Crystal  Case  Theory  Remark  Bond length Si-Cl [Å]  Bond length Si-Ge [Å]  Shortest bond length Si-O (to the adsorbate) [Å]  Longest bond length Si-O (to the adsorbate) [Å]
Cl/Si0.5Ge0.5(100)-(2×1) with two Cl per dimer, one on each atom  surface Si atom (bonded to Cl and Ge, and to 2 O of the adsorbate; 1.4 Å below the adsorbate-free surface's top heavy atom) beside reacted O2 (split into 2 × O (on Si)), areal coverage of 0.82 per square nanometer  r²SCAN+rVV10  one random arrangement of the alloy; other products may be lower  2.01  2.44  1.61  1.62